Calculated properties

formula  space group  functional  remark  top optical phonon [cm-1]
monoclinic ZrNb$_{3}$C$_{2}$  Cm  PET-OMat-S (machine-learned potential)  without LO-TO splitting  620